Simulation summary

## monoclinic InGaZnO4 (IGZO) in P2/m, nitrogen in an interstitial position, Ga and Zn ordered in rows, charge +2, spin 1/2, about Cs symmetry, nucleus: In with 6 O at 2.09 to 2.43 Å and 1 N at 2.20 Å, 2.2 Å from the atom with the most spin
DD-PBE0 on HSE06 geometries results
remark: the isotropic part lacks core polarization
¹¹⁵In isotropic hyperfine constant: -57.7 MHz
¹¹⁵In anisotropic HF coupling A_aniso (A∥ = A_iso + 2A_aniso): -3.51 MHz

## cubic indium sesquioxide, indium vacancy, charge -2, spin 1/2, on the In site with 6 O at a mean 2.19 Å, about C1 symmetry, nucleus: In with 6 O at 2.09 to 2.28 Å, 4.91 Å from the atom with the most spin
DD-PBE0 on HSE06 geometries results
remark: this charge is never the stable one; the isotropic part lacks core polarization
¹¹⁵In isotropic hyperfine constant: -20.4 MHz
¹¹⁵In anisotropic HF coupling A_aniso (A∥ = A_iso + 2A_aniso): 0.62 MHz